First-principles data

Crystal & System & Theory & Remark & Electron affinity [eV] \\
\hline
ferric chloride & sheet & revPBE & not the ground state & 6.60 \\
CdTeMoO6 & sheet, -1.5% uniaxial strain in its plane, at right angles to a shortest lattice vector & PBE0@PBE & - & 3.92 \\
ZrS2 & sheet & WC & - & 6.08 \\
LaYGeI$_2$ & sheet & PBE & doubtful & 4.33 \\
Sc$_2$Se$_2$Te & sheet & PBEsol & doubtful & 5.04 \\
indium monoselenide & sheet, in-plane strain: +4.8%, biaxial & PBE & - & 5.05 \\
WMoSe$_4$ & sheet, +2.25% in-plane uniaxial strain perpendicular to the shortest lattice vector & WC & - & 3.91 \\
Au$_2$AlGaSe$_2$Te$_2$ & sheet & PBE+D3(BJ) & doubtful & 5.13 \\
InGaSeTe & sheet & PBEsol & doubtful & 4.50 \\
ZrPtSe$_4$ & sheet & HSEsol & - & 4.57 \\
SiSSe & sheet, on the lattice of GeSSe & HSEsol & doubtful & 5.44 \\
Al$_2$TeSe & sheet, in-plane strain: +2%, biaxial & LAK & doubtful & 3.46 \\
cadmium chloride & sheet, +1% in-plane uniaxial strain perpendicular to the shortest lattice vector & PBE & - & 4.18 \\
In$_6$Se$_5$S & sheet, in-plane strain: -2.4%, biaxial & HSE06@PBE & doubtful & 3.78 \\
Ge2Bi3SbTe8 & sheet, +1.5% biaxial strain in its plane & PBE & - & 4.35 \\
vanadium pentoxide & sheet, uniaxial Δa/a$_0$ = +3%, with a the shortest lattice vector & PBE & - & 6.75 \\
Sn2GeCdO4 & sheet, on the lattice of Sn2GeZnO4 & revPBE & doubtful & 2.95 \\
HfSnS$_2$Se$_2$ & sheet & HSE06 & doubtful: the step to a band edge, which was taken from another method's bands, may not hold here & 6.05 \\
bismuth oxyiodide & sheet & PBE0@PBE & - & 4.01 \\
HgTaSeS$_2$ & sheet & LAK & - & 4.37 \\
HfTiS$_2$Se$_2$ & sheet, uniaxial Δa/a$_0$ = +0.5%, with a the shortest lattice vector & PBE & doubtful & 5.51 \\
SnMoS4 & sheet & PBE & - & 5.74 \\
ScBiSb$_2$Te$_6$ & sheet & r²SCAN & doubtful & 3.94 \\
Bi$_2$ScIn$_3$Sb$_2$Te$_{12}$ & sheet & r²SCAN+rVV10 & doubtful & 5.14 \\
BiSbSeTe2 & sheet & PBEsol & doubtful & 4.29 \\
MoW3S2Se6 & sheet, -1% biaxial strain in its plane & PBEsol & doubtful & 3.84 \\
gold(I) bromide & sheet & PBEsol & - & 5.58 \\
SnGeS2 & sheet, on the lattice of SnGeSe2 & LDA & - & 4.01 \\
ScSbSeTe$_2$ & sheet, in-plane strain: +2%, biaxial & PBEsol & doubtful & 4.24 \\
GeSSe & sheet & PBE+D3(BJ) & doubtful & 5.81 \\
HfSn$_2$S$_5$Se & sheet, in-plane strain: +1.5%, biaxial & r²SCAN & - & 5.65 \\
germanium selenide & sheet & HSEsol & - & 3.29 \\